Crystal; Space group; Method; Result; lab value
intermetallic Zr3CdAl3; P-6m2; r²SCAN; "ρ 5.68 g/cm3; E_compound − E_competing phases 141 meV/atom; cohesive energy (E_coh) 4.46 eV per atom; total density of states (TDOS) at EF 0.63 per eV per atom"; -
intermetallic MgMnNiGa; F-43m; GGA-PBE; "ρ 6.09 g/cm3; E_compound − E_competing phases 169 meV/atom; cohesive energy (E_coh) 3.28 eV per atom; total density of states (TDOS) at EF 0.62 per eV per atom"; -
Ca2NF; Fd-3m; r²SCAN; "ρ 3.07 g/cm3; E_compound − E_competing phases -68 meV/atom; cohesive energy (E_coh) 4.72 eV per atom"; -
Rb2CrCl2F4; I4/mmm; r2SCAN+U; "ρ 3.31 g/cm3; E_compound − E_competing phases 56 meV/atom"; -
cerium molybdenum carbide CeMoC2; Pnma; r²SCAN; "ρ 7.99 g/cm3; E_compound − E_competing phases -19 meV/atom; cohesive energy (E_coh) 6.54 eV per atom; total density of states (TDOS) at EF 0.40 per eV per atom"; -
NaIO4; P21/c; r²SCAN; "ρ 4.66 g/cm3; E_compound − E_competing phases 120 meV/atom; cohesive energy (E_coh) 2.96 eV per atom"; NaIO4 (H0_4, tetragonal, I41/a): density 4.174 g/cm³
MgC2O4; P21/c; r2SCAN+rVV10; "ρ 2.70 g/cm3; E_compound − E_competing phases 96 meV/atom; cohesive energy (E_coh) 5.91 eV per atom"; -
ReMnSi; P-62m; r²SCAN; "ρ 10.95 g/cm3; E_compound − E_competing phases 21 meV/atom; cohesive energy (E_coh) 5.43 eV per atom; total density of states (TDOS) at EF 0.46 per eV per atom"; -
2H-BaNiO3; P63/mmc; PBE+U; ρ 5.95 g/cm3; -
niobium iridium silicide Nb6IrSi; Pm-3; r²SCAN; "ρ 9.59 g/cm3; E_compound − E_competing phases 61 meV/atom; cohesive energy (E_coh) 6.73 eV per atom; total density of states (TDOS) at EF 0.95 per eV per atom"; -
TiSBr; P21/m; r²SCAN; "ρ 3.83 g/cm3; E_compound − E_competing phases 15 meV/atom; cohesive energy (E_coh) 4.53 eV per atom; total density of states (TDOS) at EF 0.34 per eV per atom"; -
YbBO3; R-3c; r²SCAN; "ρ 6.75 g/cm3; E_compound − E_competing phases 35 meV/atom; cohesive energy (E_coh) 6.46 eV per atom"; -
Cs2NaBF6; Fm-3m; r²SCAN; "ρ 4.62 g/cm3; E_compound − E_competing phases 365 meV/atom; cohesive energy (E_coh) 4.14 eV per atom"; -
KRa2NpO6; I4/m; r²SCAN; "ρ 7.51 g/cm3; E_compound − E_competing phases -31 meV/atom; cohesive energy (E_coh) 5.34 eV per atom"; -
tetragonal perovskite KMnF3; I4/mcm; r2SCAN+U; "ρ 3.42 g/cm3; E_compound − E_competing phases -23 meV/atom"; KMnF3 (perovskite, Pm-3m): density 3.395 g/cm³ (pycnometry)
V2Mo; Fmmm; r²SCAN; "ρ 7.81 g/cm3; E_compound − E_competing phases 33 meV/atom; cohesive energy (E_coh) 5.06 eV per atom; total density of states (TDOS) at EF 1.04 per eV per atom"; -
Ni5Al3Si2; I4/m; GGA-PBE; "ρ 6.13 g/cm3; E_compound − E_competing phases 32 meV/atom; cohesive energy (E_coh) 4.88 eV per atom; total density of states (TDOS) at EF 0.35 per eV per atom"; -
sodium aluminum telluride NaAlTe2; I-42d; r²SCAN; "ρ 3.74 g/cm3; cohesive energy (E_coh) 3.14 eV per atom"; -
sodium barium indium antimonide NaBaInSb2; I-4m2; r²SCAN; "ρ 5.33 g/cm3; E_compound − E_competing phases 40 meV/atom; cohesive energy (E_coh) 2.87 eV per atom; total density of states (TDOS) at EF 0.01 per eV per atom"; -
lithium copper selenide Li5CuSe3; Imm2; r²SCAN; "ρ 3.58 g/cm3; E_compound − E_competing phases 23 meV/atom; cohesive energy (E_coh) 3.35 eV per atom"; -
K2TeO3; P-3; r2SCAN+rVV10; "ρ 3.60 g/cm3; E_compound − E_competing phases 7 meV/atom; cohesive energy (E_coh) 3.82 eV per atom"; -
BaSrP2Se6; Pc; r2SCAN+rVV10; "ρ 4.55 g/cm3; E_compound − E_competing phases 5 meV/atom; cohesive energy (E_coh) 3.92 eV per atom"; -
Sr2FeOsO6; I4/m; r2SCAN+U; "ρ 7.05 g/cm3; E_compound − E_competing phases -72 meV/atom"; -
C3NCl; P21/m; r2SCAN+D4; "ρ 1.61 g/cm3; E_compound − E_competing phases 760 meV/atom"; -
Bi8Te5S7; Pm; GGA-PBE; "ρ 6.65 g/cm3; E_compound − E_competing phases 53 meV/atom; cohesive energy (E_coh) 2.95 eV per atom"; -
intermetallic K3SrTlSn3; Cc; r²SCAN; "ρ 4.22 g/cm3; E_compound − E_competing phases 52 meV/atom; cohesive energy (E_coh) 2.41 eV per atom"; -
TiVZnGa; F-43m; r²SCAN; "ρ 6.33 g/cm3; cohesive energy (E_coh) 3.41 eV per atom; total density of states (TDOS) at EF 0.60 per eV per atom"; -
CsAlSiS4; I-4; r²SCAN; "ρ 2.60 g/cm3; E_compound − E_competing phases -36 meV/atom; cohesive energy (E_coh) 4.24 eV per atom"; -
SrHBr; P4/nmm; r²SCAN; "ρ 4.28 g/cm3; cohesive energy (E_coh) 3.43 eV per atom"; density 4.24 g/cm³ (PbFCl type)
cesium cobalt manganese chloride Cs2CoMnCl6; P-3m1; r2SCAN+U+rVV10; "ρ 3.63 g/cm3; E_compound − E_competing phases -4 meV/atom"; -
tantalum tungsten carbide TaWC2; P63/mmc; r²SCAN; "ρ 15.11 g/cm3; cohesive energy (E_coh) 8.03 eV per atom; total density of states (TDOS) at EF 0.445 per eV per atom"; -
potassium silver chromium oxide K2Ag4Cr3O12; P1; GGA-PBEsol; ρ 4.35 g/cm3; -